{"compound": "LiCuClBr", "space_group": "P3m1", "system": "(112̄0)-oriented surface, slab thickness = 7.8 Å", "method": "DFT-HSE06", "calculated energy band gap [eV]": 4.11}
{"compound": "CSi7", "space_group": "R3m", "system": "(11-20) surface, 7.3 Å film", "method": "DFT-PBEsol", "calculated energy band gap [eV]": 0.00}
{"compound": "SnSiGe₂", "space_group": "I4̄2d", "method": "GLLB-SC", "calculated energy band gap [eV]": 0.76}
{"compound": "beta-Ga₂O₃", "space_group": "C2/m", "method": "revPBE+D3(BJ)", "calculated energy band gap [eV]": 2.34, "experimental value": "band gap = 4.9 eV (bulk)"}
{"compound": "GeSi₂O₆", "space_group": "C2", "method": "HSE06@PBE", "calculated energy band gap [eV]": 6.30}
{"compound": "WTeMoO₉", "space_group": "P3m1", "method": "HSEsol", "calculated energy band gap [eV]": 2.49}
{"compound": "In₄TeSeS₂", "space_group": "Cm", "method": "HSE06@PBE", "calculated energy band gap [eV]": 1.20}
{"compound": "InGa₂N₃", "space_group": "Cmc2₁", "method": "PBE0@PBE", "calculated energy band gap [eV]": 2.79}
{"compound": "Nb₂Te₃S", "system": "2D sheet", "method": "DFT-HSE06", "calculated energy band gap [eV]": 0.00}
{"compound": "SnSe₂", "system": "2D sheet", "method": "DFT (LDA)", "calculated energy band gap [eV]": 0.72}
{"compound": "2H-PbI₂", "space_group": "P3̄m1", "system": "2D sheet, 1 ML", "method": "HSE06@PBE", "calculated energy band gap [eV]": 3.26, "experimental value": "bulk PbI2 (hexagonal, P-3m1): band gap = 2.3 eV (300 K, direct)"}
{"compound": "V₁₀B₄PbSi", "space_group": "I422", "method": "DFT (LDA)", "calculated energy band gap [eV]": 0.00}